Relaxed structures from a DFT study of these cases:
- the reaction O(surface) + 2 HBr(g) → 2 Br(surface) + H2O(g) on a rearranged form of bare monoclinic HfO2(001), after replacing 0.9 O per nm² by 2 Br each
- the reaction O(surface) + Br2(g) → 2 Br(surface) + 1/2 O2(g) on a rearranged form of bare monoclinic HfO2(001), after replacing 0.9 O per nm² by 2 Br each
- the reaction O(surface) + 2 HBr(g) → 2 Br(surface) + H2O(g) on a rearranged form of bare monoclinic HfO2(001), after replacing 2.8 O per nm² by 2 Br each
- the reaction O(surface) + Br2(g) → 2 Br(surface) + 1/2 O2(g) on a rearranged form of bare monoclinic HfO2(001), after replacing 2.8 O per nm² by 2 Br each
- the removal of one surface atom as HfBr4(g) on a rearranged form of bare monoclinic HfO2(001), after replacing 2.8 O per nm² by 2 Br each
- the reaction O(surface) + 2 HBr(g) → 2 Br(surface) + H2O(g) on a rearranged form of bare monoclinic HfO2(001), after replacing 5.7 O per nm² by 2 Br each
- the reaction O(surface) + Br2(g) → 2 Br(surface) + 1/2 O2(g) on a rearranged form of bare monoclinic HfO2(001), after replacing 5.7 O per nm² by 2 Br each
- the removal of one surface atom as HfBr4(g) on a rearranged form of bare monoclinic HfO2(001), after replacing 5.7 O per nm² by 2 Br each

They can include metastable forms and reference structures, such as a clean host or a free molecule. Learned potentials proposed many of the starting structures, and made any amorphous part.

The surface at one coverage (Br2Hf32O63), relaxed in r2SCAN+rVV10 with the first 24 atoms held:
97
Lattice="10.179 0 0 0 10.3684 0 0 0 29" pbc="T T F"
O 4.043 3.686 2
O 9.132 3.686 2
O 4.043 8.87 2
O 9.132 8.87 2
O 1.29 1.035 2.263
O 6.38 1.035 2.263
O 1.29 6.219 2.263
O 6.38 6.219 2.263
Hf 2.806 4.949 2.895
Hf 7.896 4.949 2.895
Hf 2.806 10.133 2.895
Hf 7.896 10.133 2.895
Hf 0.106 2.399 3.099
Hf 5.196 2.399 3.099
Hf 0.106 7.583 3.099
Hf 5.196 7.583 3.099
O 1.55 3.67 3.667
O 6.64 3.67 3.667
O 1.55 8.854 3.667
O 6.64 8.854 3.667
O 3.633 1.3 3.998
O 8.723 1.3 3.998
O 3.633 6.484 3.998
O 8.723 6.484 3.998
O 3.926 3.964 4.597
O 9.022 3.967 4.557
O 9.012 9.143 4.589
O 3.929 9.152 4.586
O 0.876 1.591 4.972
O 5.967 1.586 4.975
O 0.878 6.777 4.99
O 5.967 6.77 4.997
Hf 7.571 2.794 5.447
Hf 2.472 2.794 5.472
Hf 2.472 7.987 5.463
Hf 7.552 7.997 5.481
Hf 4.741 0.241 5.814
Hf 9.847 0.224 5.81
Hf 4.75 5.407 5.835
Hf 9.836 5.407 5.81
O 6.297 4.123 6.326
O 1.236 4.167 6.294
O 1.229 9.334 6.3
O 6.303 9.351 6.31
O 3.186 1.279 6.697
O 8.289 1.285 6.697
O 3.19 6.489 6.736
O 8.266 6.476 6.749
O 8.705 3.839 7.082
O 3.611 3.854 7.205
O 3.576 9.019 7.184
O 8.65 9.007 7.192
O 0.506 1.022 7.605
O 5.585 1.067 7.649
O 0.427 6.164 7.674
O 5.538 6.189 7.683
Hf 2.053 4.946 8.109
Hf 7.181 4.933 8.083
Hf 2.054 10.145 8.085
Hf 7.149 10.146 8.095
Hf 9.491 2.45 8.416
Hf 4.464 2.482 8.511
Hf 9.36 7.514 8.513
Hf 4.283 7.551 8.475
O 0.686 8.869 8.939
O 0.935 3.549 8.963
O 5.769 8.896 8.973
O 5.971 3.692 9.082
O 2.925 1.314 9.299
O 8.014 1.278 9.293
O 7.751 6.439 9.404
O 2.718 6.48 9.352
O 8.459 3.893 9.648
O 3.073 9.122 9.85
O 8.158 9.098 9.839
O 3.217 3.961 9.908
O 0.24 1.522 10.245
O 10.143 6.744 10.331
O 5.288 1.647 10.371
O 5.092 6.746 10.387
Hf 1.893 2.532 10.71
Hf 7.063 2.666 10.769
Hf 1.417 8.046 10.785
Hf 6.566 8.073 10.822
Hf 9.172 0.153 10.94
Hf 4.102 0.171 10.956
Hf 8.584 5.518 11.149
Hf 3.649 5.638 11.124
O 0.354 9.351 11.762
O 5.46 9.372 11.777
O 2.763 1.222 11.903
O 7.955 1.281 11.916
O 7.294 4.23 11.895
O 2.548 6.946 11.984
O 7.743 7.057 12.004
Br 0.557 4.21 12.37
Br 4.281 4.049 12.999

The surface at one coverage (Br6Hf32O61), relaxed in r2SCAN+rVV10 with the first 24 atoms held:
99
Lattice="10.179 0 0 0 10.3684 0 0 0 29" pbc="T T F"
O 4.043 3.686 2
O 9.132 3.686 2
O 4.043 8.87 2
O 9.132 8.87 2
O 1.29 1.035 2.263
O 6.38 1.035 2.263
O 1.29 6.219 2.263
O 6.38 6.219 2.263
Hf 2.806 4.949 2.895
Hf 7.896 4.949 2.895
Hf 2.806 10.133 2.895
Hf 7.896 10.133 2.895
Hf 0.106 2.399 3.099
Hf 5.196 2.399 3.099
Hf 0.106 7.583 3.099
Hf 5.196 7.583 3.099
O 1.55 3.67 3.667
O 6.64 3.67 3.667
O 1.55 8.854 3.667
O 6.64 8.854 3.667
O 3.633 1.3 3.998
O 8.723 1.3 3.998
O 3.633 6.484 3.998
O 8.723 6.484 3.998
O 9.023 3.967 4.547
O 3.935 3.959 4.571
O 3.94 9.156 4.568
O 9.022 9.158 4.587
O 0.856 1.614 5.016
O 5.954 1.603 5.004
O 0.856 6.805 5.012
O 5.964 6.778 4.995
Hf 2.479 7.989 5.445
Hf 2.481 2.803 5.459
Hf 7.572 2.805 5.452
Hf 7.576 7.986 5.466
Hf 4.756 0.218 5.823
Hf 9.841 0.225 5.849
Hf 4.759 5.396 5.821
Hf 9.827 5.391 5.805
O 1.261 4.202 6.244
O 1.276 9.402 6.249
O 6.316 4.135 6.303
O 6.352 9.386 6.255
O 3.167 6.47 6.716
O 8.268 6.452 6.721
O 3.182 1.292 6.764
O 8.244 1.292 6.775
O 3.583 3.817 7.146
O 8.714 3.829 7.076
O 3.618 9.018 7.127
O 8.711 8.974 7.174
O 5.511 6.156 7.65
O 0.415 0.942 7.72
O 5.531 0.974 7.719
O 0.403 6.102 7.71
Hf 2.05 4.955 8.051
Hf 7.209 4.976 8.074
Hf 7.184 10.107 8.093
Hf 2.071 10.16 8.057
Hf 4.326 7.562 8.416
Hf 4.332 2.396 8.485
Hf 9.256 2.382 8.505
Hf 9.401 7.502 8.538
O 0.936 8.669 8.832
O 6.003 8.652 8.831
O 0.79 3.537 8.858
O 5.714 3.825 8.976
O 2.781 6.492 9.32
O 7.744 6.553 9.292
O 7.883 1.113 9.459
O 2.82 1.268 9.456
O 8.115 3.788 9.584
O 3.301 9.146 9.745
O 3.091 3.961 9.767
O 8.369 9.019 9.775
O 10.145 1.604 10.34
O 5.204 1.742 10.352
O 5.066 6.854 10.421
Hf 1.577 2.696 10.547
O 0.029 6.894 10.522
Hf 6.803 7.873 10.65
Hf 1.682 8.119 10.701
Hf 6.519 3.216 10.77
Hf 4.22 0.104 11.011
Hf 9.029 0.091 11.035
Hf 3.772 5.458 10.979
O 5.88 9.57 11.228
O 0.586 9.599 11.353
O 5.138 4.266 11.693
O 0.729 3.935 11.805
O 2.181 6.334 11.881
Hf 0.239 5.717 12.18
Br 7.702 5.469 12.283
Br 7.807 1.834 12.726
Br 3.018 1.906 12.69
Br 8.212 8.681 12.928
Br 3.293 8.874 12.927
Br 0.367 6.16 14.643

The surface at one coverage (Br12Hf32O58), relaxed in r2SCAN+rVV10 with the first 24 atoms held:
102
Lattice="10.179 0 0 0 10.3684 0 0 0 29" pbc="T T F"
O 4.043 3.686 2
O 9.132 3.686 2
O 4.043 8.87 2
O 9.132 8.87 2
O 1.29 1.035 2.263
O 6.38 1.035 2.263
O 1.29 6.219 2.263
O 6.38 6.219 2.263
Hf 2.806 4.949 2.895
Hf 7.896 4.949 2.895
Hf 2.806 10.133 2.895
Hf 7.896 10.133 2.895
Hf 0.106 2.399 3.099
Hf 5.196 2.399 3.099
Hf 0.106 7.583 3.099
Hf 5.196 7.583 3.099
O 1.55 3.67 3.667
O 6.64 3.67 3.667
O 1.55 8.854 3.667
O 6.64 8.854 3.667
O 3.633 1.3 3.998
O 8.723 1.3 3.998
O 3.633 6.484 3.998
O 8.723 6.484 3.998
O 3.942 3.957 4.547
O 9.031 9.146 4.548
O 9.015 3.97 4.6
O 3.929 9.151 4.583
O 0.885 1.578 4.982
O 5.963 1.584 4.992
O 0.87 6.771 5.001
O 5.979 6.758 4.98
Hf 2.492 2.782 5.444
Hf 7.583 7.966 5.443
Hf 7.563 2.794 5.463
Hf 2.479 7.982 5.459
Hf 4.758 0.22 5.849
Hf 9.851 0.201 5.8
Hf 4.778 5.372 5.799
Hf 9.846 5.411 5.861
O 1.22 4.112 6.314
O 6.335 4.141 6.325
O 1.241 9.344 6.313
O 6.313 9.301 6.301
O 8.297 1.274 6.699
O 3.215 6.446 6.688
O 3.16 1.274 6.754
O 8.255 6.467 6.761
O 3.637 3.813 7.075
O 8.723 8.995 7.077
O 8.675 3.819 7.192
O 3.583 9.005 7.15
O 0.455 1.004 7.682
O 5.529 0.972 7.675
O 0.436 6.147 7.691
O 5.563 6.167 7.674
Hf 2.121 4.942 8.039
Hf 2.05 10.145 8.114
Hf 7.204 10.109 8.052
Hf 7.148 4.931 8.16
Hf 4.356 7.582 8.415
Hf 4.285 2.4 8.498
Hf 9.403 2.397 8.45
Hf 9.329 7.573 8.502
O 5.936 3.549 9.033
O 0.745 3.66 9.035
O 0.824 8.722 8.998
O 5.847 8.838 8.992
O 7.819 1.363 9.224
O 2.716 6.564 9.193
O 2.808 1.267 9.419
O 7.94 6.354 9.428
O 3.164 3.908 9.587
O 8.246 9.069 9.589
O 3.182 9.093 9.737
O 8.321 3.86 9.873
O 5.12 1.562 10.364
O 0.052 6.738 10.412
Hf 1.779 7.701 10.493
Hf 6.877 2.481 10.569
Br 0.213 1.074 10.829
Hf 1.708 3.214 10.759
Br 5.166 6.414 10.782
Hf 6.781 8.519 10.877
Hf 3.809 0.178 11.057
Hf 8.88 5.493 11.179
O 5.178 9.395 11.634
O 0.155 4.051 11.773
O 7.801 7.234 12.057
Br 7.525 0.505 12.33
Br 2.524 5.536 12.331
Br 6.887 4.056 12.703
Br 2.058 9.088 12.714
Br 3.181 2.125 12.809
O 9.515 5.946 13.153
Hf 0.416 4.46 13.884
Hf 8.046 7.013 14.066
Br 9.997 2.105 14.437
Br 5.609 7.176 14.595
Br 9.177 8.967 15.006
Br 2.124 4.941 15.648
Br 8.646 5.141 15.828
